First-principles data

| formula | space group | method | enthalpy of formation [eV/atom] |
|---|---|---|---|
| GaLaSrO4 | I4mm, No. 107 | GGA-PBEsol | -2.81 |